[PBEsol+SOC] intermetallic TaRuCoGa [F4̄3m], -1% isotropic strain within the (111) plane: net magnetization = 0.24 μB/atom
[HSE] rock-salt YN: calculated energy band gap = 1.11 eV; vs measured: band gap 1.5 eV
[GGA-PBEsol] intermetallic MnNi₂ [Cm]: calculated energy band gap = 0.00 eV
[PET-OMat-S (machine-learned potential)] intermetallic VRuFeIn [F4̄3m], in the TaRuFeIn lattice: G_Hill = 49.02 GPa, VRH Young's modulus = 131.0 GPa, c11 = 191.7 GPa, c12 = 104.2 GPa, c44 = 52.87 GPa, Poisson's ratio (Voigt–Reuss–Hill average) = 0.336
[GGA-PBEsol] hafnium iron silicide (Hf₂FeSi) [I4̄m2]: N(E) within ~0.2 eV of EF = 0.749 states/eV per atom, energy relative to the Cmcm phase = 15.19 meV/atom
[OFR2] InSbSSe₂ [P3m1], uniaxially strained by +1% along [112̄0]: electron band mass = 0.18 m_e
[PBEsol+SOC] iron carbide (Fe₂C) [I4/mcm]: net magnetization = 1.06 μB/atom; vs measured: Fe2C (χ, C2/c): saturation moment per atom 1.17 μB
[GGA-PBEsol] strontium lead vanadium oxide (SrPbV₂O₈) [P3̄] (remark: doubtful): hole effective mass (harmonic mean over directions) = 2.240 m_e
[r²SCAN+D3(BJ)] As6S2Te7 [C2/m] (remark: doubtful: the gap is so narrow that the bands may be inverted): hole effective mass (harmonic mean over directions) = 0.429 m_e
[BLYP] Zr3W2 [I4/mmm]: volume = 20.7 Å³ per atom
[GGA-PBEsol] rubidium strontium tin telluride (Rb₂SrSn₂Te₄) [C2/m]: E_form = -0.86 eV atom⁻¹
[PET-OMat-S (machine-learned potential)] Cr3NiP4 [Cm]: B0 = 141 GPa
[r²SCAN] CaCoSb2 [P4/nmm], at 6 GPa: volume = 21.3 Å³ per atom
[LDA] C₂H₂N₂S [Pnma], at p = 4 GPa: calculated energy band gap = 1.91 eV
[TASK] intermetallic NiCoPd₃Al [P6̄m2], in the NiAuPd₃Al lattice: net magnetization = 0.49 μB/atom
[r²SCAN+D3(BJ)] hafnium zirconium vanadium selenide (HfZrVSe₆) [R3]: volume = 23.4 Å³ per atom
[MACE-MPA-0 (machine-learned potential)] La₈AsP₃Sb₄ [I4/mmm]: frequency of the lowest Γ-point optical mode (negative values denote imaginary frequencies) = 55.34 cm⁻¹
[r²SCAN] intermetallic NpNi₂Pb₂ [I4/mmm]: E_form = 0.03 eV atom⁻¹
[PBEsol+SOC] intermetallic RhPt₂Cu₄Ni [I4/mmm], -0.5% isotropic strain within the (001) plane: N(E) within ~0.2 eV of EF = 1.346 states/eV per atom
[SevenNet-l3i5 (machine-learned potential)] Hf4MgC2As [P-6m2], -0.8% uniaxial strain along [0001]: energy difference ΔE with respect to the unstrained lattice = 0.317 meV/atom, uniaxial tensile stress (negative in compression) = -0.736 GPa
[GGA-PBEsol] sodium silver manganese hydride (NaAgMnH₆) [F4̄3m]: largest single-site spin moment (m_max) = 2.875 Bohr magnetons, E_MCA (positive: easy axis, negative: easy plane) = 0.000 meV/atom, uniaxial magnetocrystalline anisotropy constant Ku (positive for easy axis) = 0.000 MJ/m³, orbital contribution to the magnetic moment of the most magnetic element = 0.000 Bohr magnetons
[r²SCAN] LiCN [Pmmn]: E_form = -0.32 eV atom⁻¹; vs measured: LiCN (Pnma): formation enthalpy -121 kJ/mol
[HSE] ruthenium cadmium phosphide (Ru₆Cd₅P) [Immm], at p = 5 GPa: volume = 15.5 Å³ per atom
[LDA] SnF2O3S2 [P3121] (remark: doubtful: the gap is so narrow that the bands may be crossed or inverted): calculated energy band gap = 0.04 eV